{"compound": "Hf4Ru5In", "space_group": "R-3m", "method": "r²SCAN", "V/N [Å3/atom]": 16.7}
{"compound": "orthorhombic scandium nickel silicide Sc₅Ni₄Si₆", "space_group": "Immm, orthorhombic", "system": "Cᵢ", "method": "r²SCAN", "C–host binding energy for a single guest atom [eV]": -1.40, "relaxation volume of one C interstitial [Å³]": 4.6, "change in total cell magnetisation on addition of one carbon atom [Bohr magnetons]": 0.00}